First-principles data

Crystal	System	Functional	Remark	Result
a-SiO$_{2}$ (4.1 OH/nm²)	reaction O-H* + Hf(MeCp)2Me(OMe) → O-Hf(MeCp)2(OMe)* + CH4 (Hf(MeCp)2Me(OMe) = methoxo(methyl)bis(methylcyclopentadienyl)hafnium) at a full inhibitor layer of acetic acid (bound by AcOH + OH* → C2H3O2* + H2O; 3.4 per nm²), 1.45 nm² supercell, gas pressure 10 Pa	transition-state theory on rev-vdW-DF2//r²SCAN+rVV10	not checked against measurements; one patch of a glass that a learned potential made; the slab has a lower form; with estimated vibrations	activation energy of the reaction from the adsorbed state, from the local Arrhenius slope at 250 °C 1.65 eV; common logarithm of the forward reaction rate coefficient (per second, from the adsorbed state) at 250 °C -4.4; log10 of the reactive uptake coefficient at 250 °C -16.9
bare W(110)	reaction HfCp(NMe2)3 → C11H22HfN3* + H* (by C-H scission; HfCp(NMe2)3 = (cyclopentadienyl)tris(dimethylamido)hafnium) at a full inhibitor layer of butyl(dimethylamino)dimethylsilane (bound by SiMe2(nBu)(NMe2) → SiC8H20N* + ½ H2; 2.0 per nm²), 1.48 nm² cell, gas at 10 Pa	transition-state theory on rev-vdW-DF2//r²SCAN+rVV10	not checked against measurements; with estimated vibrations	activation energy of the reaction from the adsorbed state, from the local Arrhenius slope at 250 °C 1.49 eV; common logarithm of the forward reaction rate coefficient (per second, from the adsorbed state) at 250 °C -6.2; log10 of the reactive uptake coefficient at 250 °C -18.4
Ru(0001) (clean surface)	reaction AcOH → OAc* + H* (by O-H scission; AcOH = acetic acid), 1.01 nm² supercell, gas pressure 10 Pa	transition-state theory on r²SCAN+rVV10	this method missed its lab check on sticking probabilities; with estimated vibrations	activation energy of the reaction from the adsorbed state, from the local Arrhenius slope at 250 °C 0.24 eV; log10(ν / s⁻¹) of the reaction out of the adsorbed state at 250 °C 12.8; common logarithm of the forward reaction rate coefficient (per second, from the adsorbed state) at 250 °C 10.6; log10 of the back-reaction rate constant in s⁻¹ at 250 °C 0.3; log10 of the reactive uptake coefficient at 250 °C 0.0
amorphous Si$_{3}$N$_{4}$ with surface densities of 4.3 NH$_{2}$ and 4.3 NH per nm²	reaction C2F3O2* + H2 → CF3COOH + H* at a full inhibitor layer of CF3COOH (bound by CF3COOH + NH2* → C2O2F3* + NH3; 3.4 per nm²), 1.16 nm² supercell, gas pressure 10 Pa	transition-state theory on optB88-vdW//r²SCAN+rVV10	r2SCAN+rVV10 missed its lab check on layers' densities and losses; its edge-sharing tetrahedra may be unusually reactive; one patch of a glass that a learned potential made; the slab has a lower form	activation energy of the reaction from the adsorbed state, from the local Arrhenius slope at 250 °C 1.99 eV; common logarithm of the forward reaction rate coefficient (per second, from the adsorbed state) at 250 °C -9.2; log10 of the back-reaction rate constant in s⁻¹ at 250 °C -2.7; Arrhenius activation energy of the gaseous product's desorption step, 250 °C 0.87 eV; log10 of the desorption rate constant of the gaseous product in s⁻¹ at 250 °C 8.7; log10 of the reactive uptake coefficient at 250 °C -21.2
a-HfO$_{2}$ (6.7 OH/nm²)	reaction O-H* + Hf(OtBu)4 → O-Hf(OtBu)3* + tBuOH (Hf(OtBu)4 = tetrakis(tert-butoxo)hafnium) at a full inhibitor layer of (dimethylamino)trimethylsilane (bound by SiMe3(NMe2) + H* → SiC3H9* + C2H7N; 2.5 per nm²), less one molecule per cell,, 1.19 nm² supercell, gas pressure 10 Pa	transition-state theory on rev-vdW-DF2//r²SCAN+rVV10	not checked against measurements; crowded by its periodic images; one patch of a glass that a learned potential made; with estimated vibrations	activation energy of the reaction from the adsorbed state, from the local Arrhenius slope at 250 °C 1.56 eV; common logarithm of the forward reaction rate coefficient (per second, from the adsorbed state) at 250 °C -5.1
a-Al$_{2}$O$_{3}$ (7.2 OH/nm²)	reaction C4H12NOSi* + H2O → C4H13NOSi + OH* at a full inhibitor layer of bis(dimethylamino)dimethylsilane (bound by SiMe2(NMe2)2 + H* → SiC4H12N* + C2H7N; 1.8 per nm²), 1.11 nm² supercell, gas pressure 10 Pa	transition-state theory on ωB97M-V//r²SCAN+rVV10	r2SCAN+rVV10 missed its lab check on layers' densities and losses; one patch of a glass that a learned potential made; the slab has a lower form	activation energy of the reaction from the adsorbed state, from the local Arrhenius slope at 250 °C 1.19 eV; common logarithm of the forward reaction rate coefficient (per second, from the adsorbed state) at 250 °C 1.5; log10 of the back-reaction rate constant in s⁻¹ at 250 °C 12.1; log10 of the reactive uptake coefficient at 250 °C -8.2
clean TiN(100)	reaction IMe → C5H7N2* + H* (by C-H scission, on the surface's metal atoms; IMe = 1,3-dimethylimidazol-2-ylidene), 1.16 nm² supercell, gas pressure 10 Pa	transition-state theory on rev-vdW-DF2//r²SCAN+rVV10	this method missed its lab check on sticking probabilities	activation energy of the reaction from the adsorbed state, from the local Arrhenius slope at 250 °C 1.32 eV; common logarithm of the forward reaction rate coefficient (per second, from the adsorbed state) at 250 °C -0.1; log10 of the back-reaction rate constant in s⁻¹ at 250 °C 2.3; log10 of the reactive uptake coefficient at 250 °C -5.4